First-principles data

crystal & symmetry & theory & mean atomic volume [A^3/atom] \\
\hline
HfSc2BaO6 & R3 & OFR2 & 13.2 \\
AlInNi2Pt2Ti2 & P-4m2 & r2SCAN+rVV10 & 14.5 \\
GaIn3SbAs3 & R3m & DFT (PBEsol) & 28.3 \\
LiSr2PO & P4/mmm & SevenNet-0+D3(BJ) (machine-learned potential) & 20.2 \\